HISS predicts that a Si vacancy near the pseudomorphic Si/Si0.75Ge0.25(001) interface (7.6 Å into the Si0.75Ge0.25 from interface 1, at a site bonded to 1 Ge + 3 Si) (remark: one site in one model; one charge is only metastable; the same calculation in HSE06 missed its lab check) has a defect transition level (+2/+1) above E_V of Si0.75Ge0.25 of -0.04 eV and a defect transition level (-1/-2) above E_V of Si0.75Ge0.25 of 1.33 eV.